According to r2SCAN, tetragonal SeSi2TeZr2 (P4mm) (remark: metallic, and in good metals electrons carry most of the heat) has a Pugh's ratio B/G of 1.12, a compressional wave velocity of 4.44 km s⁻¹, a transverse sound velocity of 2.83 km s⁻¹, an average elastic wave velocity vm of 3.11 km s⁻¹, a ΘD of 336 K and a minimum lattice thermal conductivity of 0.74 W/m·K.